DFT results

Compound & Space group & Theory & Volume per atom [Å^3/atom] \\
\hline
Nb2W6Mn & P-3m1 & r2SCAN & 16 \\
Sn$_{4}$O$_{5}$F$_{6}$ & Cmmm, #65 & HSE06 & 15 \\
Rh2PdAlSi2 & Pnma & r2SCAN & 14 \\
PdScTe$_{3}$ & Cmcm, #63 & r²SCAN+rVV10 & 29 \\